Simulation summary

At the the Bethe-Salpeter equation (on r2SCAN's bands) level, orthorhombic Rb2PdGe2S6 (Immm) shows a BSE-calculated electron–hole binding energy of the lowest-lying spin-singlet exciton of 1.125 eV, an energy of the first non-dark singlet exciton relative to the lowest singlet of 764 meV and a ΔEST of 415.1 meV.
At the the Bethe-Salpeter equation (on r2SCAN's bands) level, rhombohedral Li2MgTaNb3O8 (R-3m) (gap: G0W0) shows a BSE-calculated electron–hole binding energy of the lowest-lying spin-singlet exciton of 0.224 eV, an energy difference ΔE between the lowest bright exciton and the lowest singlet state of 4.0 meV, an energy of the first non-dark singlet exciton relative to the lowest singlet of 4 meV, a total oscillator strength of the lowest bright exciton of 1.85 per nm³ and a lowest bright exciton oscillator strength for optimally polarised light of 2.8 per nm³.
According to the Bethe-Salpeter equation (on r2SCAN's bands), triclinic (B4P5H20)(BF4) (P1) has a BSE-calculated electron–hole binding energy of the lowest-lying spin-singlet exciton of 1.732 eV, an energy of the first bright exciton relative to the lowest singlet exciton of 0.000 meV, an energy of the first non-dark singlet exciton relative to the lowest singlet of 0.000 meV, a total oscillator strength of the lowest bright exciton of 5.45 per nm³, a lowest bright exciton oscillator strength for optimally polarised light of 16.4 per nm³ and a ΔEST of 506.0 meV.
According to the Bethe-Salpeter equation (on r2SCAN's bands), rhombohedral HfTiSn2O6 (R3m) (gap: G0W0) has a BSE-calculated electron–hole binding energy of the lowest-lying spin-singlet exciton of 0.362 eV, an energy difference ΔE between the lowest bright exciton and the lowest singlet state of 0.000 meV, an energy of the first non-dark singlet exciton relative to the lowest singlet of 0.000 meV, a total oscillator strength of the lowest bright exciton of 0.15 per nm³, a lowest bright exciton oscillator strength for optimally polarised light of 0.2 per nm³ and a ΔEST of 45.4 meV.
According to the Bethe-Salpeter equation (on r2SCAN's bands), rhombohedral BaMgSnWO6 (R3m) has a BSE-calculated electron–hole binding energy of the lowest-lying spin-singlet exciton of 0.739 eV, a ΔEST of 197.0 meV, a lowest bright exciton oscillator strength for optimally polarised light of 3.2 per nm³, a total oscillator strength of the lowest bright exciton of 1.06 per nm³, an energy of the first non-dark singlet exciton relative to the lowest singlet of 0.000 meV and an energy difference ΔE between the lowest bright exciton and the lowest singlet state of 20 meV.
According to the Bethe-Salpeter equation (on r2SCAN's bands), Rb12Th6Se19 (Cm) has a BSE-calculated electron–hole binding energy of the lowest-lying spin-singlet exciton of 1.111 eV, an energy of the first non-dark singlet exciton relative to the lowest singlet of 0.000 meV and a ΔEST of 406.0 meV.
At the the Bethe-Salpeter equation (on r2SCAN's bands) level, triclinic (C2H6)(CH4)(HCl)2(PCl2F) (P-1) shows a BSE-calculated electron–hole binding energy of the lowest-lying spin-singlet exciton of 2.644 eV, a ΔEST of 1407.9 meV, a lowest bright exciton oscillator strength for optimally polarised light of 1.3 per nm³, a total oscillator strength of the lowest bright exciton of 0.44 per nm³, an energy of the first non-dark singlet exciton relative to the lowest singlet of 0.000 meV and an energy of the first bright exciton relative to the lowest singlet exciton of 0.000 meV.
At the the Bethe-Salpeter equation (on r2SCAN's bands) level, (Se4)(SO3F)2 (P-1) shows a BSE-calculated electron–hole binding energy of the lowest-lying spin-singlet exciton of 0.754 eV, an energy of the first bright exciton relative to the lowest singlet exciton of 0.000 meV, an energy of the first non-dark singlet exciton relative to the lowest singlet of 0.000 meV, a total oscillator strength of the lowest bright exciton of 0.97 per nm³, a lowest bright exciton oscillator strength for optimally polarised light of 2.9 per nm³ and a ΔEST of 857.9 meV.
At the the Bethe-Salpeter equation (on r2SCAN's bands) level, orthorhombic Cs2AgVSe4 (Fddd) shows a BSE-calculated electron–hole binding energy of the lowest-lying spin-singlet exciton of 1.018 eV, an energy of the first non-dark singlet exciton relative to the lowest singlet of 204 meV and a ΔEST of 133.5 meV.
At the the Bethe-Salpeter equation (on r2SCAN's bands) level, CH2B3N3 (Pmm2) (gap: HSE06) shows a BSE-calculated electron–hole binding energy of the lowest-lying spin-singlet exciton of 0.912 eV, an energy of the first bright exciton relative to the lowest singlet exciton of 0.000 meV, an energy of the first non-dark singlet exciton relative to the lowest singlet of 0.000 meV, a total oscillator strength of the lowest bright exciton of 4.30 per nm³, a lowest bright exciton oscillator strength for optimally polarised light of 12.9 per nm³ and a ΔEST of 101.5 meV.
According to the Bethe-Salpeter equation (on r2SCAN's bands), triclinic (NH4)2K10NaZn6RhF28 (P1) has a BSE-calculated electron–hole binding energy of the lowest-lying spin-singlet exciton of 4.266 eV, a ΔEST of 595.9 meV and an energy of the first non-dark singlet exciton relative to the lowest singlet of 3639 meV.
At the the Bethe-Salpeter equation (on r2SCAN's bands) level, triclinic K10Sn(PO4)4 (P1) (gap: G0W0) shows a BSE-calculated electron–hole binding energy of the lowest-lying spin-singlet exciton of 1.469 eV, an energy of the first bright exciton relative to the lowest singlet exciton of 0.000 meV, an energy of the first non-dark singlet exciton relative to the lowest singlet of 0.000 meV, a total oscillator strength of the lowest bright exciton of 0.49 per nm³, a lowest bright exciton oscillator strength for optimally polarised light of 1.5 per nm³ and a ΔEST of 1456.9 meV.
According to the Bethe-Salpeter equation (on r2SCAN's bands), orthorhombic C4H4BBr (P2_12_12) has a BSE-calculated electron–hole binding energy of the lowest-lying spin-singlet exciton of 2.075 eV, an energy of the first bright exciton relative to the lowest singlet exciton of 1089 meV, an energy of the first non-dark singlet exciton relative to the lowest singlet of 0.000 meV, a total oscillator strength of the lowest bright exciton of 0.28 per nm³, a lowest bright exciton oscillator strength for optimally polarised light of 0.9 per nm³ and a ΔEST of 1096.5 meV.
At the the Bethe-Salpeter equation (on r2SCAN's bands) level, β-selenium dioxide (Pmc2_1) shows a BSE-calculated electron–hole binding energy of the lowest-lying spin-singlet exciton of 1.339 eV, an energy of the first bright exciton relative to the lowest singlet exciton of 0.000 meV, an energy of the first non-dark singlet exciton relative to the lowest singlet of 0.000 meV, a total oscillator strength of the lowest bright exciton of 3.57 per nm³, a lowest bright exciton oscillator strength for optimally polarised light of 10.7 per nm³ and a ΔEST of 522.3 meV.